First-principles data

compound; space group; theory; G_Hill [GPa]; modulus of elasticity (Hill average) [GPa]; elastic stiffness constant C11 [GPa]; elastic stiffness constant C12 [GPa]; elastic stiffness constant C13 [GPa]; elastic stiffness constant C33 [GPa]
trigonal Hg₆SeS₂Te₃; P31m; Stillinger-Weber (force field); 16.19; 43.76; 69.34; 39.06; 36.86; 79.14